Computed values

When SnPd5 in Cmme is calculated with HSE06, the electronic DOS in a window of about ±0.4 eV centered on the Fermi energy is 0.451 states/eV per atom.
When a (110)-oriented film of Ni2Sc3Mg2 (thickness t ≈ 11 Å (ordered-cell indices)) is calculated with HSE06, the theoretical energy gap is 0.00 eV.
We ran TASK on a neutral O vacancy (next to 3 Ga and 1 In) in In2Ga2SnO8 in C2/m (39-atom cell) and found that its theoretical widest band gap in the vicinity of the Fermi level is 1.893 eV and its theoretical highest occupied to lowest unoccupied eigenvalue gap is 1.893 eV.
We ran PET-OMat-S+D3(BJ) (machine-learned potential) on dialuminum trisulfide (Al2S3) in Cmc21 and found that its bulk modulus is 46 GPa.